Computed values

At the vdW-DF-cx level, a two-dimensional (2D) nanosheet of Sb2Te3 (R-3m, #166) (2 layers) shows an ionization potential of 4.72 eV.